{"compound": "bare TiN(100)", "system": "MoCl5 adsorbed on a full inhibitor layer of octylphosphonic acid (bound by OctPO3H2 → PC8H18O3* + ½ H2; 5.0 per nm²), less one molecule per cell,, 1.78 nm² cell", "method": "r2SCAN+rVV10", "remark": "not checked against measurements; the adsorbed precursor is ionized, so this holds only at about one per cell", "adsorption energy for molecular (undissociated) adsorption, negative if favorable [eV]": -1.58}
{"compound": "Si(100)-(2×1) with one Si–OH and one Si–H per dimer and all Si–OH sites along the same edge of the row", "system": "HfCl4 adsorbed on a full inhibitor layer of (dimethylamino)trimethylsilane (bound by SiMe3(NMe2) + H* → SiC3H9* + C2H7N; 3.4 per nm²), less one molecule per cell,, supercell area of 1.18 nm²", "method": "HSE06-D3(BJ)//r2SCAN+rVV10", "remark": "not checked against measurements", "adsorption energy for molecular (undissociated) adsorption, negative if favorable [eV]": -1.14}
{"compound": "a-HfO2 with a surface OH coverage of 6.7 per nm²", "system": "GaCl3 adsorbed on a full inhibitor layer of (dimethylamino)trimethylsilane (bound by SiMe3(NMe2) + H* → SiC3H9* + C2H7N; 2.5 per nm²), less one molecule per cell,, supercell area of 1.19 nm²", "method": "rev-vdW-DF2//r2SCAN+rVV10", "remark": "not checked against measurements; one patch of a glass that a learned potential made", "adsorption energy for molecular (undissociated) adsorption, negative if favorable [eV]": -1.68}
{"compound": "bare Mo(110) slab", "system": "H2 adsorbed on a full inhibitor layer of 2,2,6,6-tetramethyl-3,5-heptanedione (enol) (bound by Hthd → C11H19O2* + ½ H2; 1.3 per nm²), supercell area of 1.54 nm²", "method": "rev-vdW-DF2//r2SCAN+rVV10", "remark": "r2SCAN+rVV10 missed its lab check on layers' densities and losses; a bond of the adsorbed molecule is much longer than in the gas", "adsorption energy for molecular (undissociated) adsorption, negative if favorable [eV]": -0.36}
{"compound": "bare W(110) slab", "system": "tris(cyclopentadienyl)lanthanum adsorbed on a full inhibitor layer of butanethiol (bound by BuSH → C4H9S* + ½ H2; 6.1 per nm²), less one molecule per cell,, supercell area of 1.48 nm²", "method": "rev-vdW-DF2//r2SCAN+rVV10", "remark": "not checked against measurements; the reference layer relaxed to a lower form", "adsorption energy for molecular (undissociated) adsorption, negative if favorable [eV]": -0.70}
{"compound": "bare Ru(0001) slab", "system": "tris(acetylacetonato)ruthenium adsorbed on a full inhibitor layer of butanethiol (bound by BuSH → C4H9S* + ½ H2; 5.7 per nm²), supercell area of 1.57 nm²", "method": "rev-vdW-DF2//r2SCAN+rVV10", "remark": "not checked against measurements", "adsorption energy for molecular (undissociated) adsorption, negative if favorable [eV]": -0.70}
{"compound": "amorphous SiO2 with 4.1 OH per nm²", "system": "tris(cyclopentadienyl)lanthanum adsorbed on a full inhibitor layer of (dimethylamino)trimethylsilane (bound by SiMe3(NMe2) + H* → SiC3H9* + C2H7N; 2.8 per nm²), 1.45 nm² cell", "method": "HSE06-D3(BJ)//r2SCAN+rVV10", "remark": "not checked against measurements; one patch of a glass that a learned potential made; the slab has a lower form", "adsorption energy for molecular (undissociated) adsorption, negative if favorable [eV]": -0.94}
{"compound": "bare Cu(111)", "system": "H2O adsorbed on a full inhibitor layer of CF3COOH (bound by CF3COOH → C2O2F3* + ½ H2; 6.1 per nm²), 1.48 nm² cell", "method": "r2SCAN+rVV10", "remark": "this method missed its lab check on layers' densities and losses; includes a rearrangement of the surface", "adsorption energy for molecular (undissociated) adsorption, negative if favorable [eV]": -0.95}
{"compound": "a-Al2O3 with a surface OH coverage of 7.2 per nm²", "system": "trimethylindium adsorbed on a full inhibitor layer of aniline (bound by aniline + OH* → C6H6N* + H2O; 4.5 per nm²), supercell area of 1.11 nm²", "method": "optB88-vdW//r2SCAN+rVV10", "remark": "not checked against measurements; one patch of a glass that a learned potential made; the slab has a lower form", "adsorption energy for molecular (undissociated) adsorption, negative if favorable [eV]": -0.56}
{"compound": "H-covered Si0.5Ge0.5(100)-(2×1) in which both atoms of every dimer carry one H each", "system": "bis(cyclopentadienyl)ruthenium adsorbed, supercell area of 1.22 nm²", "method": "rev-vdW-DF2//r2SCAN+rVV10", "remark": "not checked against measurements; one random arrangement of the alloy", "adsorption energy for molecular (undissociated) adsorption, negative if favorable [eV]": -0.52}
{"compound": "θ-TaN(0001), with a full layer of NH in the places of the next N", "system": "MoO2Cl2 adsorbed, 0.89 nm² cell", "method": "rev-vdW-DF2//r2SCAN+rVV10", "remark": "not checked against measurements; crowded by its periodic images; its electronic state is in doubt; the adsorbed molecule is an ion", "adsorption energy for molecular (undissociated) adsorption, negative if favorable [eV]": -0.67}
{"compound": "amorphous MoO3 with 4.1 OH per nm² (a model of molybdenum's native oxide), carrying the product of Ru(cymene)(chd) → Ru(cymene)* + chd", "system": "H2 adsorbed, supercell area of 1.46 nm²", "method": "r2SCAN+rVV10", "remark": "not checked against measurements; includes a rearrangement of the surface; one patch of a glass that a learned potential made; the precursor's own reaction is doubtful", "adsorption energy for molecular (undissociated) adsorption, negative if favorable [eV]": -0.20}